First-principles data

r2SCAN predicts that LiAgCuO2 [#12] has a formation energy of -1.00 eV per atom.

r2SCAN+rVV10 gives MgSO3·5H2O [P1] (no spin) a formation energy of -1.31 eV per atom.

r2SCAN gives La2LuNiO6 [#14] a formation energy of -3.06 eV per atom.

r2SCAN gives TaIrSi [#189] a formation energy of -0.77 eV per atom.